Computed values

crystal, symmetry, system, method, remark, result
freestanding MgO thin film with (100) surfaces and 8 cation layers derived from the Fm-3m rocksalt structure, -, "both in-plane lattice parameters strained by +2%, bare faces", one-shot HSE06 on r2SCAN+rVV10 orbitals and geometries, this method missed its lab check; the k-mesh can miss a band edge, ionisation potential from the bulk valence band maximum averaged over the two faces 6.22 eV
gaseous BMe(NMe2), -, name: (dimethylamido)(methyl)boron, binary-encounter-Bethe (BEB) theory on Hartree-Fock orbitals with an ωB97M-V threshold, not checked against measurements, maximum total electron ionization cross section σ_max 12.7 Å²; energy of the electron-impact ionisation cross-section maximum 74 eV
a-InGaZnO (In:Ga:Zn = 4:2:3), -, "O atom (neighbours In at 2.16 Å (which has 5 O), In at 2.17 Å (6 O), In at 2.20 Å (6 O), In at 2.26 Å (6 O)), pristine, quenched model 2, 1 eV broadening, energies calibrated against the measured ZnO peak", r2SCAN with half a core hole, such values missed their lab check; a learned potential made the glass, "X-ray absorption onset E_onset at the O K edge (0.25 Mb criterion) 531.39 eV; normalized first moment of the O K-edge XAS spectrum over 528–548 eV 538.57 eV; E_peak (O K-edge XAS, peak 1 of 2) 533.4 eV; O K-edge NEXAFS peak energy (2nd peak out of 2) 538.5 eV"
"substrate-free Hf₀.₅Zr₀.₅O₂ film 6 cation layers thick, cut parallel to the (100) plane of the antipolar Pbca crystal", -, "indexed using lattice parameters 10.0, 5.2 and 5.1 Å, alternating planes of hafnium and zirconium, uptake of 1 H₂O per 27 Å² cell on each face", r2SCAN+rVV10, not checked against measurements, "effective coordination number (ECoN) of cation layer 1, counted from the surface (average of the two surfaces) 6.1; effective coordination number (ECoN) of cation layer 2, counted from the surface (average of the two surfaces) 6.8; effective coordination number (ECoN) of cation layer 3, counted from the surface (average of the two surfaces) 6.9"
manganese substituting for tungsten next to one hydrogen adatom in free-standing monolayer 2H-WSe₂, -, -, DFT-HSE06, the same atoms are lower as another defect; such values missed their lab check, transition level ε(+/0) measured from the VBM 0.44 eV; transition level ε(+/0) measured down from the CBM 1.63 eV; vacuum-referenced (+1/0) charge transition level -5.03 eV; transition level ε(0/−) measured from the VBM 1.30 eV; transition level ε(0/−) measured down from the CBM 0.77 eV; vacuum-referenced (0/-1) charge transition level -4.17 eV
"HCl-adsorbed rutile SnO₂(110) (surface density 0.8 HCl nm⁻², no preadsorbed species)", -, 1.29 nm² surface cell, HSE06//r2SCAN+rVV10, sensitive to the slab's thickness, "change in the vacuum level from the unmodified surface, with potentials aligned deep in the slab -0.01 eV"
gaseous BO(OH), -, name: hydroxooxoboron, ωB97X-D3(BJ), -, "ω_harm (mode 1 of 6, numbered by increasing wavenumber) 464 cm-1; ω_harm (mode 2 of 6, numbered by increasing wavenumber) 523 cm-1; ω_harm (mode 3 of 6, numbered by increasing wavenumber) 942 cm-1; ω_harm (mode 4 of 6, numbered by increasing wavenumber) 1034 cm-1; ω_harm (mode 5 of 6, numbered by increasing wavenumber) 2106 cm-1; ω_harm (mode 6 of 6, numbered by increasing wavenumber) 3902 cm-1"
a-InGaZnO (In:Ga:Zn = 3:1:2), -, "O atom (of a hydroxyl; neighbours Zn at 2.01 Å (which has 5 O), Zn at 2.04 Å (4 O), Zn at 2.08 Å (5 O); H at 1.007 Å; 1.01 Å from the defect) at interstitial H (charge +1; as a hydroxyl; nearest metals Zn at 2.3 Å, Zn at 2.3 Å, Zn at 2.5 Å, In at 2.6 Å and In at 2.7 Å)", r2SCAN with half a core hole, such values missed their lab check; a learned potential made the glass, O K-edge XAS onset shift vs. the same atom in the defect-free structure 1.71 eV; E_centroid(with defect) − E_centroid(without defect) for the same atom's O K-edge absorption 1.24 eV
a-In-Ga-Zn-O (In:Ga:Zn = 10:1:1) containing an O_i defect, -, "site that forms a peroxide in charge state 0, with one O bonded to Zn at 2.10 Å and In at 2.28 Å and the other to In at 2.18, 2.19 and 2.37 Å, EF at the CBM, relative to ½O₂", HSE06 (relaxed in HSE06), "a learned potential made the glass; not checked against measurements, and a related check on crystals missed; one site in one model", formation energy in charge state 0 1.05 eV
Sn segregant at the O-terminated Cu(111)/α-Al₂O₃(0001) coincidence interface, -, "ground-state solute site, one solute per 0.72 nm² of interface, lattice-matched at 13:4 surface cells with a 13.9° twist, Al₂O₃ strained by -4.2% and -4.2%", DFT-r2SCAN, "an idealized interface, with no sites tried inside the Al2O3; the host has moments that may be an artifact", shortest Sn–O interatomic distance involving the solute 1.97 Å; shortest Sn–Cu interatomic distance involving the solute 2.57 Å; Bader charge of the tin solute 1.58 e; Voronoi volume VV of solute Sn 11.3 Å3
ZrSi₂, "Cmcm, no. 63", "zirconium displaced off-center from the silicon lattice site, 4c Si position, closest atom Si at 2.39 Å", LAK + defect scattering theory, not checked against measurements, orientationally averaged specific residual resistivity (dilute limit) 28.4 μΩ cm per at.%
coherently strained Rh on Ni(110), -, -, r2SCAN+rVV10, -, pseudomorphic strain of the layer relative to its own face-centred cubic (110) plane (positive when stretched) -8.5 %
6-atom Ag cluster on bare β-Mo₂N(001), -, "lowest-energy geometry found, no chemical reaction with the support", RPBE, the same calculation in r2SCAN+rVV10 missed its lab check; a cluster changed between flat and heaped in this method, "Eb = [n E_adatom/slab − E_cluster/slab − (n − 1) E_slab]/n 0.00 eV; E_(N−1) + E1 − EN (adsorbed clusters and isolated adatom) -0.44 eV; E_f/atom, referenced to the bulk metal 0.06 eV; per-atom atomization energy of the supported cluster, to free atoms and the bare surface 1.96 eV; fragmentation energy into adsorbed clusters of 3 and 3 atoms 0.59 eV"
gas-phase dissociation B(CH2SiMe3)Cl2 → BCl2 + CH2SiMe3, -, -, B2GP-PLYP-D3(BJ)//ωB97X-D3(BJ), not checked against measurements, "bond strength (BDE, 0 K) 4.60 eV"
the gas-phase ligand exchange Ni(CH2CHCH2)Cp + Al(CH3)3 → Ni(CH2CHCH2)(CH3) + Al(CH3)2Cp, -, -, transition-state theory with Eckart tunneling on PW6B95-D3(BJ)//ωB97X-D3(BJ), "not checked against measurements; in ωB97M-V at 300 °C it's limited by the products' separation, so only an upper bound", log₁₀[k∞(100 °C)/(cm³ molec⁻¹ s⁻¹)] -26.5; log₁₀[k∞(200 °C)/(cm³ molec⁻¹ s⁻¹)] -22.5; log₁₀[k∞(300 °C)/(cm³ molec⁻¹ s⁻¹)] -20.0; log₁₀[k∞(400 °C)/(cm³ molec⁻¹ s⁻¹)] -18.6
IrAl, "Pm3̄m, no. 221", "free-standing (110) nanofilm (thickness 0.21 nm), 1-atom-thick layer", RPBE on rescaled r2SCAN geometries, -, max. site magnetic moment 0.61 μB; lowest site magnetic moment (largest moment taken as positive) -0.01 μB; net magnetic moment per 2-atom cell (sum of atomic moments) 0.60 μB
intrinsic stacking fault on (1 1 1) with displacement vector 1/6[1 1 -2] in fcc Au, -, -, DFT-r2SCAN, -, radius of the largest sphere containing no nuclei 2.07 Å
In-O bond breaking by HCl(aq) in In₂O₃ modeled as an In(OH)F(H₂O)-OIn(OH)₂(H₂O) cluster, -, "reactants plus 3 explicit H2O, preformed etchant complex conc. 1 M, incoming group attaches to the metal first", ωB97M-V/SMD//B3LYP-D4, "this method missed its lab check; the metal has fewer neighbors than in many solids, so may react far more easily than its film; the metal may hold too few waters; ωB97M-V's barriers on metals are below measured ones; forms with a further bridge, which can be much lower, were left out", Gibbs free energy of activation ΔG‡ at 25 °C for the greatest climb from the reactants or any previously reached minimum 45.0 kJ mol⁻¹; log10 of the per-bond transition state theory rate in s⁻¹ at 25 °C with 1 M preformed etchant complex 4.9
β polymorph of Ga₂O₃ (C2/m) with 9.5×10²⁰ antimony atoms per cm³ in place of 2.5% of its gallium atoms, -, "neutral impurity under periodic boundary conditions, site surrounded by 6 O, site-symmetry group m (Cs), cell held at the undoped r2SCAN lattice, without spin-orbit coupling", LAK on r2SCAN geometries, not checked against measurements, theoretical forbidden energy gap of the dopant-free host 3.245 eV; theoretical gap between occupied and unoccupied bands of the doped supercell at the sampled k-points 1.202 eV
Ge–Si oxidation by H₂O₂(aq) in SiGe modeled as the Ge(SiH₃)(OH)₂-SiH₃ cluster, -, multistep oxidation in 1 M etchant with 6 extra explicit solvent waters, r2SCAN-D4/SMD//B3LYP-D4, "this method missed its lab check; no saddle was found, so a constrained structure stands in for it", "Gibbs energy at 25 °C of the second transition state, where the germanium–silicon bond breaks, referenced to infinitely separated reactants 59.0 kJ mol⁻¹"
wurtzite AlN, "P6₃mc, no. 186", "(V_Al–O_N) defect complex, charge -1, spin 1/2, about C1 symmetry, nucleus: Al with 4 N at 1.87 to 1.90 Å, 1.87 Å from the atom with the most spin", r2SCAN on HSE06 geometries, -, aluminum-27 nuclear quadrupole coupling eQV_zz/h 3.53 MHz; spin-up minus spin-down electron count in the atom's Voronoi cell -0.003 electrons
CCHCHCCHC(a) → CCHCHC(a) + CHC(a) on oxygen-precovered ruthenium (0001) at 9.8 O nm⁻², -, surface cell area 1.02 nm², rev-vdW-DF2, "this method missed its lab check on clean surfaces' barriers; the layer rearranges into a higher form than its reference, and a lower one may exist; the barrier may be too low, as DFT didn't follow the whole path", "barrier height from the adsorbed reactant to the transition state 1.53 eV; reverse barrier referenced to the products adsorbed separately 1.10 eV; TS energy shift, covered minus clean surface, gas-referenced 2.78 eV"
decomposition of surface-bound CH to surface-bound carbon and hydrogen atoms on cobalt/silicon-terminated CoSi(100), -, -, RPBE//rev-vdW-DF2, -, barrier height from the adsorbed reactant to the transition state 1.90 eV
a-InGaO (In:Ga = 3:1), -, "O atom (bonded to 4 In; 3.80 Å from the defect) at interstitial H (charge +1; as a hydroxyl; nearest metals In at 2.5 Å, In at 2.7 Å, In at 2.7 Å, In at 2.9 Å and In at 3.0 Å)", HSE06 on r2SCAN geometries, such values missed their lab check; a learned potential made the glass; includes a lasting rearrangement of the glass, nuclear quadrupole coupling constant C_Q of ¹⁷O -2.43 MHz
Ni, "Fm3̄m, no. 225", "gold as a solute on the (111) face, Au adsorbed at a terrace fcc site, one atom every 7.3 Å along the step direction, unreconstructed stepped (332) surface with 11.3 Å wide terraces separated by close-packed, {111}-microfaceted B steps", RPBE on rescaled PBEsol geometries, -, local magnetic moment on Au 0.1 μB
NiSi₂, -, "close-packed B-type step (triangular microfacet) on the (111) surface, fluorite-type, stepped (331) surface, no reconstruction, full Si-Ni-Si terrace termination, terrace width = 7.7 Å, step height = 1 layer, minimum-energy edge (PBEsol, mid-range μ), CN_min = 6 (Ni), stoichiometric, values for Ni with CN = 6 (r_cut = 2.80 Å)", DFT-PBEsol, -, z − z_bulk (z along the outward normal of the vicinal surface) -0.12 Å; mean bond-length relaxation (d − d_bulk)/d_bulk -1.6 %; mean energy of the filled d states (EF set to zero) -2.91 eV
H/GaN(0001), -, "reaction AlCl3(g) + H* → AlCl2* + HCl(g) (exchange with a surface group; the molecule's Cl atom bonds to the surface group's H atom, and the rest of the molecule stays on the surface) at a surface Ga atom, 0.75 ML H coverage, 1.05 nm² surface cell", rev-vdW-DF2//r2SCAN+rVV10, not checked against measurements, "reactant adsorption energy (negative if bound) -1.44 eV; overall reaction energy, from separated reactants to separated products 0.04 eV; energy change from separated reactants to products still adsorbed on the surface -0.58 eV; E_des of the gaseous product 0.62 eV"
the aqueous oxidation of the Si-Si bond of SiH(SiH3)2-SiH3 (a cluster model of silicon) by H2O2 with HCl, -, "3 further explicit waters, etchant at 1 mol/L, its parts already together, one-step oxidation", ωB97M-V/C-PCM//B3LYP-D4, this method missed its lab check, "Gibbs free energy of the reactant complex relative to the separated reactants at 25 °C 39.1 kJ mol⁻¹; Gibbs energy of the transition state relative to the separated reactants (2 Si-O bonds form, Si-Si breaks, O-O breaks and H transfer, 25 °C) 142.0 kJ/mol; G_rel of the product complex (25 °C, reference: infinitely separated reactants) -458.7 kJ mol⁻¹"
H-covered 4H-SiC(11-20), -, "reaction SiH2(g) + H* → SiH3* (insertion in a surface bond) at a surface Si atom, 1.07 nm² cell", r2SCAN+rVV10, not checked against measurements; a structure isn't fully relaxed, ΔE‡ measured from the infinitely separated reactants -1.02 eV
removal of one fluorine atom from an isolated InF(NH₂)₂ molecule to leave In(NH₂)₂, -, -, r2SCAN-D4//ωB97X-D3(BJ), not checked against measurements, "bond strength (BDE, 0 K) 4.78 eV"
Cu, Fm-3m, "free-standing 0.76 nm thick (110) film, 6 atomic layers, with 5.5 N atoms/nm² adsorbed in an ordered layer on the top face", DFT-r2SCAN, this method missed its lab check on elements' work functions; the adsorbed layer is unstable against desorbing as molecules, work function Φ averaged over both faces 4.55 eV
about 20 Å of melt-quenched TaN sandwiched between fcc Cu(111) contacts, -, "lowest-E of 3 small samples, bottom → top, close-packed rows ∥, leads aligned", DFT-r2SCAN, this method missed its lab check; a learned potential made the glass, "rigid work of separation at the weakest rigid cut 2.66 J/m^2; relaxed work of separation at the weakest rigid cut 1.78 J/m^2; W_sep (rigid), lower Cu to TaN 2.66 J/m^2; rigid work of separation between the TaN and the upper Cu 3.27 J/m^2"